Simulation summary

formula & symmetry & system & theory & remark & result \\
\hline
hydroxylated m-ZrO$_2$($\bar{1}$11) with 4.5 bridging OH/nm² & - & reaction O-H* + Ru(EtCp)2 → O-Ru(EtCp)* + EtCpH (Ru(EtCp)2 = bis(ethylcyclopentadienyl)ruthenium), lateral cell area 1.33 nm², under 10 Pa of gas & transition-state theory on r²SCAN+rVV10 & this method missed its lab check on sticking probabilities; an upper limit & log₁₀ of the net reaction rate per surface site (s⁻¹) at 150 °C, side reactions ignored -11.5; log₁₀ of the net reaction rate per surface site (s⁻¹) at 250 °C, side reactions ignored -9.7; log₁₀ of the net reaction rate per surface site (s⁻¹) at 350 °C, side reactions ignored -8.4; log₁₀ of the net reaction rate per surface site (s⁻¹) at 450 °C, side reactions ignored -7.5 \\
e + CF$_3$CH=CHCF$_3$ → H + CF$_3$CHCCF$_3$+ + 2e (dissociative ionization, gas phase) & - & parent molecule: (E)-1,1,1,4,4,4-hexafluoro-2-butene & CCSD(T)//ωB97X-D3(BJ) & - & E$_{th}$ (thermochemical, 0 K) 14.77 eV \\
diamond (C) & - & C vacancy, charge state -1, total spin 3/2, approximate point group Td (-43m) & DD-PBE0 on HSE06 geometries & such values missed their lab check; not corrected for spin contamination; values under 150 MHz may be the supercell's & spin-spin contribution to the zero-field splitting D 0.00 MHz; absolute value of the rhombic ZFS parameter E (spin-spin part) 0.00 MHz \\
attack of H$_3$PO$_4$(aq) that breaks the Si–N bond of Si(NH$_2$)$_2$F-NHSiH$_3$ (a cluster representing silicon nitride) & - & associative pathway, 3 additional explicit waters, etchant concentration 1 mol/L & DLPNO-CCSD(T)/CBS//B3LYP-D4 plus ωB97M-V/SMD solvation & this method missed its lab check & free energy of the pre-reaction complex with respect to the isolated reactants at 25 °C 13.3 kJ mol⁻¹; relative Gibbs energy of TS1 (Si-O formation, 25 °C, separated reactants taken as zero) 16.4 kJ mol⁻¹; ΔG of the first intermediate (adduct) vs. separated reactants at 25 °C -32.2 kJ mol⁻¹; relative Gibbs energy of TS2 (2 H transfers, 25 °C, separated reactants = 0) -9.1 kJ mol⁻¹; Gibbs free energy change from the separated reactants to the second intermediate, an adduct, at 25 °C -52.8 kJ mol⁻¹; Gibbs free energy of TS3 (Si-O bond formation) relative to the separated reactants at 25 °C -23.7 kJ mol⁻¹ \\
amorphous In-Ga-Zn oxide (In:Ga:Zn = 5:1:6) & - & Zn atom (bonded to 4 O; 3.32 Å from the defect) at an O vacancy holding one H (charge -1; as H on metal; the missing O was bonded to 1 In and 3 Zn; nearest metals Zn at 1.6 Å, Zn at 1.8 Å, In at 2.0 Å, Zn at 2.2 Å and Zn at 3.1 Å) & r²SCAN & not checked against measurements; a learned potential made the glass; it may ionize in a larger cell; metals trap two of the electrons, and in HSE06 such forms are almost never as stable as charge +1; without the cell's charged background, about 0.2 eV higher per unit of positive charge; with the core hole its sign may differ & initial-state contribution to the Zn 1s binding energy shift from the average over Zn atoms in the defect-free film -0.13 eV; initial-state Zn 1s core-level binding energy shift relative to the same atom in the defect-free structure 0.05 eV \\
β-Si3N4 & P63/m & C on Si's site next to C on Si's site, charge -2, Cs symmetry, local vibrational mode: the 2nd highest of 3 found about its light atoms, in a phonon gap & r²SCAN & further local modes may be missing & KE(N)/KE(mode) for N at 1.50 Å from defect C (higher ratio of 2 such atoms) 0.15; proportion of the vibrational mode's kinetic energy carried by an N neighbour 1.50 Å away from the C of the defect (lesser share of 2 such neighbours) 0.15; mode kinetic energy fraction on one of the two defect C atoms 0.11; proportion of the vibrational mode's kinetic energy carried by the other atom of the defect's C pair 0.11; KE(N)/KE(mode) for N at 1.47 Å from defect C (higher ratio of 2 such atoms) 0.10; proportion of the vibrational mode's kinetic energy carried by an N neighbour 1.47 Å away from the C of the defect (lesser share of 2 such neighbours) 0.09 \\
TiAlN$_2$ & #141 & vacancy-assisted Si migration, ordered-alloy cell, substitutional defect at N as a complex with a N monovacancy & r²SCAN & not checked against measurements & solute–vacancy binding energy (positive = attractive) 0.91 eV \\
zinc-blende GaAs & - & Cr atom occupying a Ga lattice site, N↑ − N↓ equivalent to 3 μB at q = 0 and 4 μB at q = -1 & HISS & such values missed their lab check & classical (Franck-Condon) emission energy for radiative electron capture at charge 0 1.04 eV; Franck-Condon photoionization energy for electron release from charge -1 1.34 eV; vertical emission energy for radiative hole capture at charge state -1 0.38 eV; E$_{opt}$ (vertical), hole photoionization to the valence band from charge 0 0.68 eV \\
wet-etch step in which aqueous OH⁻ breaks the Y-O bond of the Y$_2$O$_3$ cluster model Y(OH)F(H$_2$O)-OY(OH)$_2$(H$_2$O) & - & hydrolysis reaction, 3 additional explicit waters, etchant concentration 1 mol/L & LC-ωPBE-D3(BJ)/SMD//B3LYP-D4 & this method missed its lab check; includes the metal's uptake of water; the metal may hold too few waters; forms with a further bridge, which can be much lower, were left out & free energy of the pre-reaction complex with respect to the isolated reactants at 25 °C -74.9 kJ mol⁻¹; activation free energy ΔG‡ for breaking the Y-O bond at 25 °C (referenced to infinitely separated reactants) -36.9 kJ mol⁻¹; Gibbs free energy change from the separated reactants to the product complex at 25 °C -41.0 kJ mol⁻¹ \\
HfSi2 & Cmcm & Hf on Si's site paired with one Si vacancy & r²SCAN & not checked against measurements & migration volume along b 3.8 Å^3; Vineyard attempt frequency along b 2.2 THz; absolute value of the imaginary vibrational frequency of the transition state for the hop along b 1.9 THz \\
amorphous InGaZnO4 of low density (5.24 g/cm³) & - & Ga atom (bonded to 5 O; 3.71 Å from the defect) at interstitial H (charge +1; as a hydroxyl; nearest metals In at 2.6 Å, Zn at 2.6 Å, Ga at 2.7 Å, In at 2.8 Å and Zn at 2.8 Å) & r²SCAN & such values missed their lab check; a learned potential made the glass & ⁷¹Ga C_Q 9.6 MHz; asymmetry parameter of the nuclear quadrupole interaction 0.82 \\
thermal ALD of Rh on Rh(111) from Rh(acac)(cod), then N2O & - & doses: 10 Pa for 2 s then 100 Pa for 10 s, with 5 s purges, acac: acetylacetonate, cod: 1,5-cyclooctadiene & a mean-field microkinetic model on optB88-vdW//rev-vdW-DF2 (worse than guessing on published processes) & this model missed its lab check; the model has no sink for the precursor's carbon, so any that stays limits growth; no growth of Rh, with solid C favoured; that may be false, as this functional puts deposition too far uphill & net Rh gain per ALD cycle at a substrate temperature of 100 °C 0.00 atoms/nm² \\